Calculated properties

DFT-r2SCAN run on rutile stannic oxide (remark: doubtful: it includes the strain energy of another functional's geometry) finished: energy relative to the P6222 structure = -492.2 meV/atom
rigid-ion Morse (force field) run on germanium oxide (GeO2) (I41/amd, tetragonal) finished: energy relative to the P6222 structure = -2.53 meV/atom
DFT-PBEsol run on α-quartz silicon dioxide finished: energy relative to the P6222 structure = -7.35 meV/atom